Formula & Symmetry & Method & Remark & Result \\
\hline
MnTaO4 & P-1 & r²SCAN+U & - & first-order pressure coefficient of the electronic gap -27.6 meV/GPa; calculated hydrostatic deformation potential of the gap (dE_g/dlnV) 4.53 eV; calculated volume deformation potential of the minimum direct band gap 4.57 eV; relative change in magnetic moment per unit volumetric strain, (dM/M)/(dV/V) 0.26; bulk modulus of elasticity 164 GPa \\
rhombohedral ordered Hg$_{0.5}$Zn$_{0.5}$Se$_{0.5}$S$_{0.5}$ & R3m, No. 160 & r²SCAN+rVV10 & - & first-order pressure coefficient of the electronic gap 36.5 meV/GPa; calculated hydrostatic deformation potential of the gap (dE_g/dlnV) -2.36 eV; calculated volume deformation potential of the minimum direct band gap -2.36 eV; bulk modulus of elasticity 64.5 GPa \\
monoclinic Be$_{2}$MgS$_{3}$ & Cc, No. 9 & DFT (r2SCAN) & - & first-order pressure coefficient of the electronic gap -27.3 meV/GPa; calculated hydrostatic deformation potential of the gap (dE_g/dlnV) 2.22 eV; calculated volume deformation potential of the minimum direct band gap 2.02 eV; bulk modulus of elasticity 81.5 GPa \\
triclinic Cu$_{3}$Mn$_{2}$O$_{8}$ & P$\bar{1}$, No. 2 & r²SCAN+U & - & first-order pressure coefficient of the electronic gap -20.3 meV/GPa; calculated hydrostatic deformation potential of the gap (dE_g/dlnV) 1.27 eV; calculated volume deformation potential of the minimum direct band gap 1.22 eV; relative change in magnetic moment per unit volumetric strain, (dM/M)/(dV/V) -0.07; bulk modulus of elasticity 62.3 GPa \\
monoclinic Cr$_{2}$MnS$_{4}$ & C2/m, No. 12 & DFT (r2SCAN) & - & first-order pressure coefficient of the electronic gap -42.5 meV/GPa; calculated hydrostatic deformation potential of the gap (dE_g/dlnV) 2.97 eV; calculated volume deformation potential of the minimum direct band gap 3.59 eV; relative change in magnetic moment per unit volumetric strain, (dM/M)/(dV/V) 0.35; bulk modulus of elasticity 70.1 GPa \\
orthorhombic CuSrTe$_{3}$Y & Cmcm, No. 63 & r²SCAN+rVV10 & - & first-order pressure coefficient of the electronic gap -40.9 meV/GPa; calculated hydrostatic deformation potential of the gap (dE_g/dlnV) 1.77 eV; calculated volume deformation potential of the minimum direct band gap 0.81 eV; bulk modulus of elasticity 43.3 GPa \\
tetragonal Bi$_{2}$ClHoO$_{4}$ & P4/mmm, No. 123 & DFT (r2SCAN) & 4f levels left out & first-order pressure coefficient of the electronic gap -19.9 meV/GPa; calculated hydrostatic deformation potential of the gap (dE_g/dlnV) 1.41 eV; calculated volume deformation potential of the minimum direct band gap 2.20 eV; bulk modulus of elasticity 70.7 GPa \\
monoclinic Cd$_{6}$Sb$_{12}$Sr$_{11}$ & C2/m, No. 12 & r²SCAN+rVV10 & - & first-order pressure coefficient of the electronic gap -36.5 meV/GPa; calculated hydrostatic deformation potential of the gap (dE_g/dlnV) 1.42 eV; calculated volume deformation potential of the minimum direct band gap 1.18 eV; bulk modulus of elasticity 38.9 GPa \\